transition-state theory on optB88-vdW//r2SCAN+rVV10 run on bare Ru(0001), reaction HfCp(NMe2)3 → C11H22HfN3* + H* (by C-H scission; HfCp(NMe2)3 = (cyclopentadienyl)tris(dimethylamido)hafnium) at a full inhibitor layer of octylphosphonic acid (bound by OctPO3H2 → PC8H18O3* + ½ H2; 5.7 per nm²), less one molecule per cell,, 1.57 nm² cell, gas at 10 Pa (remark: not checked against measurements; from a constrained structure, not a true saddle; the inhibitors move aside, over an unknown barrier; the reference layer relaxed to a lower form; with estimated vibrations) finished: log10[k(250 °C)/s⁻¹] for the adsorbed precursor state reacting = -60.0
transition-state theory on r2SCAN+rVV10 run on W(110) with a (2×1) array of threefold-coordinated O adatoms at a coverage of 0.5 ML, tetrakis(dimethylamido)hafnium adsorbed on a full inhibitor layer of aniline (bound by aniline → C6H6N* + ½ H2; 3.5 per nm²), less one molecule per cell,, 1.70 nm² supercell (remark: not checked against measurements; with estimated vibrations) finished: Arrhenius desorption activation energy of the intact molecule at 250 °C = 1.02 eV, log10 of the pre-exponential for desorption of the adsorbed molecule without reaction, in s⁻¹, at 250 °C = 19.1, base-10 logarithm of the rate constant for desorption of the intact molecule in s⁻¹ at 150 °C = 6.9, base-10 logarithm of the rate constant for desorption of the intact molecule in s⁻¹ at 250 °C = 9.3, base-10 logarithm of the rate constant for desorption of the intact molecule in s⁻¹ at 350 °C = 10.8
transition-state theory on optB88-vdW//r2SCAN+rVV10 run on amorphous HfO2 surface bearing 6.7 OH groups per nm², reaction O-[C5H10F3Si]* + Hf(NMe2)4 → O-Hf(NMe2)3* + [C5H10F3Si]NMe2 (Hf(NMe2)4 = tetrakis(dimethylamido)hafnium) at a full inhibitor layer of (dimethylamino)dimethyl(3,3,3-trifluoropropyl)silane (bound by SiMe2(C2H4CF3)(NMe2) + H* → SiC5H10F3* + C2H7N; 1.7 per nm²), in-plane cell area 1.19 nm², pressure of the gas 10 Pa (remark: not checked against measurements; an unconfirmed saddle; one patch of a glass that a learned potential made; other bonds change too; with estimated vibrations) finished: log10 of the site-normalised net rate (s⁻¹) at 150 °C, parallel reactions not considered = -13.4, log10 of the site-normalised net rate (s⁻¹) at 250 °C, parallel reactions not considered = -12.5, log10 of the site-normalised net rate (s⁻¹) at 350 °C, parallel reactions not considered = -11.8
transition-state theory on optB88-vdW//r2SCAN+rVV10 run on clean TiN(100), reaction [C4H6O2]H* + RuO4 → [C4H6O2]ORuO2(OH)* at a full inhibitor layer of butanoic acid (bound by nPrCOOH → C4H7O2* + ½ H2; 5.6 per nm²), in-plane cell area 1.78 nm², pressure of the gas 10 Pa (remark: not checked against measurements; an unconfirmed saddle; each molecule is taken to wait as the bound ion; with estimated vibrations) finished: log10 of the reverse rate constant in s⁻¹ at 250 °C = 0.8
transition-state theory on optB88-vdW//r2SCAN+rVV10 run on amorphous SiO2 surface bearing 4.1 OH groups per nm², MoO2Cl2 adsorbed on a full inhibitor layer of (dimethylamino)dimethyl(octyl)silane (bound by SiMe2(nOct)(NMe2) + H* → SiC10H23* + C2H7N; 2.8 per nm²), less one molecule per cell,, in-plane cell area 1.45 nm², pressure of the gas 10 Pa (remark: not checked against measurements; one patch of a glass that a learned potential made; the reference layer relaxed to a lower form; the slab has a lower form; with estimated vibrations) finished: log10 of the fractional coverage of physisorbed or chemisorbed intact molecules in equilibrium with the gas at 400 °C, not counting reactions = -8.7
transition-state theory on r2SCAN+rVV10 run on hydroxylated m-ZrO2(-111) surface (4.5 bridging OH/nm²), reaction O-H* + MoO2(acac)2 → O-MoO(OH)(acac)2* (MoO2(acac)2 = bis(acetylacetonato)dioxomolybdenum), in-plane cell area 1.33 nm², pressure of the gas 10 Pa (remark: this method missed its lab check on sticking probabilities; crowded by its periodic images; includes a rearrangement of the surface; with estimated vibrations) finished: lg(A/s⁻¹) for the forward reaction of the adsorbed reactant, T = 250 °C = 12.7, log10[k(250 °C)/s⁻¹] for the adsorbed precursor state reacting = -1.0
r2SCAN+rVV10 run on bare (111) face of copper, reaction Ru(tmm)(CO)3 → Ru(CO)3* + tmm* (Ru(tmm)(CO)3 = tricarbonyl(trimethylenemethane)ruthenium) at a full inhibitor layer of butanoic acid (bound by nPrCOOH → C4H7O2* + ½ H2; 6.1 per nm²), less one molecule per cell,, 1.48 nm² supercell (remark: not checked against measurements; an unconfirmed saddle; the inhibitors move aside, over an unknown barrier) finished: ETS relative to the separated reactants = 1.58 eV, reaction barrier from the adsorbed state = 2.08 eV, increase in TS energy caused by the inhibitor, relative to the uninhibited surface, each at its best site = 2.12 eV
transition-state theory on rev-vdW-DF2//r2SCAN+rVV10 run on amorphous MoO3 with 4.1 OH/nm² (model of the native oxide on Mo), reaction O-H* + MoCl5 → O-MoCl4* + HCl at a full inhibitor layer of bis(dimethylamino)dimethylsilane (bound by SiMe2(NMe2)2 + H* → SiC4H12N* + C2H7N; 2.0 per nm²), in-plane cell area 1.46 nm², pressure of the gas 10 Pa (remark: not checked against measurements; a structure isn't fully relaxed; from a constrained structure, not a true saddle; its electronic state is in doubt; one patch of a glass that a learned potential made; with estimated vibrations) finished: log10 of the site-normalised net rate (s⁻¹) at 250 °C, parallel reactions not considered = -0.5, log10 of the site-normalised net rate (s⁻¹) at 400 °C, parallel reactions not considered = -0.5, log10 of the site-normalised net rate (s⁻¹) at 550 °C, parallel reactions not considered = -0.4